First-principles data

Compound  Symmetry  Theory  Result
HfLi2I6  #146  r²SCAN+rVV10  volume per atom 33.6 A^3/atom
BeBaSi  #194  r2SCAN  calculated density 3.96 g/cm³; E_compound − E_competing phases 129 meV per atom; cohesive energy 3.73 eV per atom; electronic density of states at the Fermi level N(EF) 0.33 per eV per atom